First-principles data

[DFT-r2SCAN] tetragonal ZnCa2Ge2 [P4/mbm]: magnetic moment = 0.06 μB/atom
[DFT-r2SCAN] LaLuS3 [Pnma]: magnetic moment = 0.00 μB/atom
[DFT-r2SCAN] orthorhombic HgYb2 [Pnma]: magnetic moment = 0.00 μB/atom
[r²SCAN+D4] orthorhombic MoO2S [Amm2]: magnetic moment = 0.00 μB/atom